Computed values

At the r²SCAN+rVV10 level, WRuNi2 [I-4m2] shows a density of states within about 0.2 eV of the Fermi level of 0.785 states/eV per atom and a mean Fermi velocity of 3.039 10⁵ m/s.